Computed values

## Sr2HfS4 (Pbam, no. 55)
r²SCAN+rVV10 results
average on-site IFC (Sr): 95 N/m
average on-site IFC (Hf): 153 N/m
average on-site IFC (S): 111 N/m

## Sc9Ni5Ge8 (Immm, no. 71)
r2SCAN meta-GGA results
average on-site IFC (Sc): 108 N/m
average on-site IFC (Ni): 117 N/m
average on-site IFC (Ge): 155 N/m

## Cs3V2Br9 (P63/mmc, no. 194)
r²SCAN+U+rVV10 results
average on-site IFC (Cs): 24 N/m
average on-site IFC (V): 161 N/m
average on-site IFC (Br): 63 N/m

## Ba2MnSe3 (Pnma, no. 62)
r²SCAN+rVV10 results
average on-site IFC (Ba): 69 N/m
average on-site IFC (Mn): 99 N/m
average on-site IFC (Se): 81 N/m